Within r2SCAN, the neutral V_Mg defect (site 2 of 4) in CdMg4S5 (Cm, #8) (30 atoms per supercell) is found to have a mean radial displacement of the defect's first coordination shell (positive outward) of 0.093 Å and a maximum host-atom displacement of 0.110 Å.
Within PBEsol, a neutral Al-on-P antisite in Pt5AlP (P4/mmm) (28-atom cell) is found to have a mean radial displacement of the defect's first coordination shell (positive outward) of 0.041 Å and a maximum host-atom displacement of 0.041 Å.
The neutral Hg_S defect (site 1 of 6) in Cd2HgS3 (P3m1, #156) (36 atoms per supercell) was studied in PBEsol, where its mean radial displacement of the defect's first coordination shell (positive outward) equals 0.116 Å and its maximum host-atom displacement equals 1.335 Å.
Within r2SCAN, the neutral V_Si defect (site 1 of 2) in SiO2 (P213, #198) (24 atoms per supercell) is found to have a mean radial displacement of the defect's first coordination shell (positive outward) of 0.160 Å and a maximum host-atom displacement of 0.524 Å.
Within PBEsol, the neutral In_P defect (site 3 of 3) in In2PAs (Pm, #6) (24 atoms per supercell) is found to have a mean radial displacement of the defect's first coordination shell (positive outward) of 0.169 Å and a maximum host-atom displacement of 0.184 Å.
Within r2SCAN, the neutral V_Sn defect (site 2 of 2) in Sn3Se2Te (Immm, #71) (30 atoms per supercell) is found to have a mean radial displacement of the defect's first coordination shell (positive outward) of 0.054 Å and a maximum host-atom displacement of 0.184 Å.
Within LDA, the neutral V_Al defect in AlBN2 (P-4m2, #115) (biaxially strained by -1.2% in the (001) plane, cell of 64 atoms) is found to have a mean radial displacement of the defect's first coordination shell (positive outward) of 0.013 Å and a maximum host-atom displacement of 0.161 Å.
Within PBE, the neutral As_Ga defect (site 3 of 5) in Ga5P2As3 (Cm, #8) (30 atoms per supercell) is found to have a mean radial displacement of the defect's first coordination shell (positive outward) of 0.129 Å and a maximum host-atom displacement of 0.187 Å.
The neutral V_C defect in SiC (P63/mmc, #194) (48 atoms per supercell) was studied in PBE, where its mean radial displacement of the defect's first coordination shell (positive outward) equals 0.060 Å and its maximum host-atom displacement equals 0.060 Å.
Within PBE+D3(BJ), the neutral V_Te defect (site 4 of 6) in BiSb3Te6 (Cm, #8) (30 atoms per supercell) is found to have a mean radial displacement of the defect's first coordination shell (positive outward) of -0.146 Å and a maximum host-atom displacement of 0.185 Å.
The neutral V_N defect (site 1 of 4) in YInSc4N6 (Cmmm, #65) (24 atoms per supercell) was studied in LDA, where its mean radial displacement of the defect's first coordination shell (positive outward) equals 0.025 Å and its maximum host-atom displacement equals 0.102 Å.
The neutral V_O defect (site 2 of 4) in Si3GeO8 (C2, #5) (24 atoms per supercell) was studied in PBE, where its mean radial displacement of the defect's first coordination shell (positive outward) equals -0.316 Å.
The neutral V_Re defect in ReSTe (I-4m2, #119) (24 atoms per supercell) was studied in PBE, where its mean radial displacement of the defect's first coordination shell (positive outward) equals -0.106 Å and its maximum host-atom displacement equals 0.220 Å.
The neutral V_Te defect (next to 3 Sb) in BiSbTe3 (R3m, #160) (35 atoms per supercell) was studied in PBE+D3(BJ), where its mean radial displacement of the defect's first coordination shell (positive outward) equals -0.121 Å and its maximum host-atom displacement equals 0.133 Å.
Within r2SCAN, the neutral V_Si defect (6-fold site) in Ge3Si3N8 (Imm2, #44) (28 atoms per supercell) (remark: doubtful: the cell, or its vacuum, may be too small for this result) is found to have a mean radial displacement of the defect's first coordination shell (positive outward) of 0.378 Å and a maximum host-atom displacement of 0.639 Å.
Within PBEsol, the neutral V_Ge defect (site 4 of 5) in Ge5Si3 (P3m1, #156) (32 atoms per supercell) is found to have a mean radial displacement of the defect's first coordination shell (positive outward) of -0.263 Å and a maximum host-atom displacement of 0.364 Å.
Within PBE, the neutral V_Si defect in TiSiO4 (P-6m2, #187) (36 atoms per supercell) is found to have a mean radial displacement of the defect's first coordination shell (positive outward) of -0.047 Å and a maximum host-atom displacement of 0.094 Å.
The neutral Ga_Al defect (site 3 of 5) in GaAl5Sb6 (Pm, #6) (24 atoms per supercell) was studied in PBEsol, where its mean radial displacement of the defect's first coordination shell (positive outward) equals -0.012 Å and its maximum host-atom displacement equals 0.014 Å.
Within PBE, the neutral V_Ge defect (site 1 of 4) in Ge2SiN4 (Pm, #6) (42 atoms per supercell) is found to have a mean radial displacement of the defect's first coordination shell (positive outward) of 0.021 Å and a maximum host-atom displacement of 0.285 Å.
Within PBEsol, the neutral V_Ti defect in TiCrC2 (R-3m, #166) (28 atoms per supercell) is found to have a mean radial displacement of the defect's first coordination shell (positive outward) of -0.022 Å and a maximum host-atom displacement of 0.176 Å.
A neutral C vacancy (site 1 of 3) in Zr4WC5 (R-3m) (30-atom cell) was studied in PBE, where its mean radial displacement of the defect's first coordination shell (positive outward) equals 0.098 Å and its maximum host-atom displacement equals 0.108 Å.
Within PBEsol, the neutral V_La defect in LaMnSi (P4/nmm, #129) (24 atoms per supercell) is found to have a mean radial displacement of the defect's first coordination shell (positive outward) of -0.039 Å and a maximum host-atom displacement of 0.146 Å.
Within PBE, the neutral Se_Te defect in Cd2SeTe (P3m1, #156) (36 atoms per supercell) is found to have a mean radial displacement of the defect's first coordination shell (positive outward) of -0.131 Å and a maximum host-atom displacement of 0.134 Å.
A neutral W-on-Mo antisite in MoWSe4 (P-3m1) (36-atom cell) was studied in r²SCAN+D3(BJ), where its mean radial displacement of the defect's first coordination shell (positive outward) equals 0.000 Å and its maximum host-atom displacement equals 0.004 Å.
Within r2SCAN, the neutral V_In defect in YSc2InN4 (R-3m, #166) (32 atoms per supercell) is found to have a mean radial displacement of the defect's first coordination shell (positive outward) of 0.113 Å and a maximum host-atom displacement of 0.116 Å.
The neutral V_O defect (next to 1 Cd and 3 In) in CdZnIn4O8 (F-43m, #216) (28 atoms per supercell) was studied in PBEsol, where its mean radial displacement of the defect's first coordination shell (positive outward) equals -0.122 Å and its maximum host-atom displacement equals 0.412 Å.
The neutral N_C defect in Nb5C2N3 (P-6m2, #187) (40 atoms per supercell) was studied in PBEsol, where its mean radial displacement of the defect's first coordination shell (positive outward) equals 0.002 Å and its maximum host-atom displacement equals 0.015 Å.
The neutral V_Sr defect in Sr2HfRuO6 (I4/m, #87) (30 atoms per supercell) was studied in PBEsol, where its mean radial displacement of the defect's first coordination shell (positive outward) equals 0.041 Å and its maximum host-atom displacement equals 0.326 Å.
The neutral V_In defect (next to 3 As and 1 P) in In2Ga2PAs3 (R3m, #160) (32 atoms per supercell) was studied in PBE, where its mean radial displacement of the defect's first coordination shell (positive outward) equals -0.269 Å and its maximum host-atom displacement equals 0.374 Å.
The neutral V_Ca defect in rock-salt CaS (Fm-3m, #225) (32 atoms per supercell) was studied in PBEsol, where its mean radial displacement of the defect's first coordination shell (positive outward) equals 0.075 Å and its maximum host-atom displacement equals 0.075 Å.
The neutral V_Mg defect in MgZnGeO4 (I212121, #24) (28 atoms per supercell) was studied in PBE, where its mean radial displacement of the defect's first coordination shell (positive outward) equals 0.124 Å and its maximum host-atom displacement equals 0.285 Å.
A neutral Fe vacancy in NaFe4Sb12 (Im-3) (34-atom cell) was studied in PBEsol, where its mean radial displacement of the defect's first coordination shell (positive outward) equals 0.025 Å and its maximum host-atom displacement equals 0.072 Å.